Computed values

## CrAl in Fd-3m, +1.5% biaxial strain in the (110) plane
PET-OMat-S (machine-learned potential) results
energy relative to the unstrained cell: 4.700 meV/atom
mean in-plane stress, positive in tension: 3.721 GPa

## Pt2Ge2TeSe in P21, +2% uniaxial strain along [010]
HSE06 hybrid DFT results
theoretical smallest direct gap: 1.007 eV
energy relative to the unstrained cell: 5.503 meV/atom
uniaxial stress, positive in tension: 4.492 GPa

## YGaN2 in R-3m
r²SCAN-L results
electron effective mass: 0.45 m_e

## BaMnFeP2O8 in R3
r2SCAN meta-GGA results
remark: not the ground state; doubtful: two programs disagree under PBEsol
density of states within about 0.4 eV of the Fermi level: 0.208 states/eV per atom
spin polarisation near the Fermi level: -99.98 %
largest spin moment on one atom: 4.505 μB

## V6SnPb in Pm-3, on the lattice of V6AlSn
HSE06 hybrid DFT results
Poisson's ratio (Hill average): 0.424

## La2Ru3Pd4 in Fmmm
DFT (PBEsol) results
theoretical band gap: 0.0 eV

## USiS in P4/nmm, +1.6% biaxial strain in the (001) plane
DFT-LDA results
density of states within about 0.2 eV of the Fermi level: 1.723 states/eV per atom
spin polarisation near the Fermi level: 57.42 %
largest spin moment on one atom: 1.295 μB
energy relative to the unstrained cell: 10.16 meV/atom
mean in-plane stress, positive in tension: 5.344 GPa

## MnCo4Al2In in Pmmm
mBEEF results
density of states within about 0.2 eV of the Fermi level: 0.480 states/eV per atom
spin polarisation near the Fermi level: 26.89 %
largest spin moment on one atom: 3.321 μB